At the r2SCAN molecular dynamics level, one impact of a neutral 50 eV Ar atom on aminated monoclinic HfO2(001), with 3.8 bridging NH2 and 3.8 bridging OH per nm², after adding 3.8 HF per nm² (incidence along the surface normal, impact parameter 0.12 Å with respect to F at height 0.3 Å and 1.94 Å with respect to Hf at depth 0.8 Å, surface temperature 0 K, depth counted downward from the top host atom) (remark: the total energy wasn't well conserved; one trajectory, not a mean) shows an instantaneous slab kinetic energy (t = 0.8 fs) of 0.00 eV, an instantaneous slab kinetic energy (t = 5 fs) of 0.00 eV, an instantaneous slab kinetic energy (t = 9.2 fs) of 0.00 eV, an instantaneous slab kinetic energy (t = 13.4 fs) of 0.38 eV, an instantaneous slab kinetic energy (t = 17.8 fs) of 8.63 eV and an instantaneous slab kinetic energy (t = 18.8 fs) of 12.75 eV.

According to DD-PBE0 on HSE06 geometries, Al on B's site next to N on B's site in h-BN (P63/mmc) (at the measured lattice, charge +1, spin 1/2, about C1 symmetry, nucleus: B with 3 N at 1.43 to 1.47 Å, 2.48 Å from the atom with the most spin) has a ¹¹B isotropic HFCC of -2.80 MHz, a b(¹¹B) (A∥ = a + 2b) of -0.71 MHz, a boron-11 quadrupole coupling constant (QCC) of 3.48 MHz and a net unpaired spin inside the atomic Voronoi polyhedron of 0.011 electrons.

At the DD-RSH-CAM level, Br(Se) in orthorhombic germanium monoselenide (remark: a charge may not be stable; this method missed its lab check) shows a (+1/-1) charge transition level below the CBM of 0.04 eV.

At the r2SCAN + Kubo-Greenwood on PBEsol geometries level, random vacancies on the Al sublattice of Cu2Al3 (P-3m1, No. 164) (mean over directions with stationary atoms, defect-to-lattice-site ratio 6.0:100, or 10% of the aluminum positions) (remark: over 15% unsure, as the sampled cells differ) shows a residual resistivity ρ0 of 38.4 micro-ohm cm and a residual resistivity per unit defect concentration of 6.4 μΩ cm per % of sites.